DFT results

elementary step Al(Me-amd)Cl₂* → AlCl₂* + Me-amd* on the Al-terminated NiAl(100) surface, Me-amd: N,N'-dimethylacetamidinate by harmonic transition-state theory on optB88-vdW//rev-vdW-DF2 (remark: the same calculation in rev-vdW-DF2 missed its lab check on barriers) -> 200 °C forward rate constant, log10(k/s⁻¹) 5.8, 300 °C forward rate constant, log10(k/s⁻¹) 7.2, 400 °C forward rate constant, log10(k/s⁻¹) 8.3, log10 γ at 300 °C, γ = reaction probability per gas-surface collision 0.0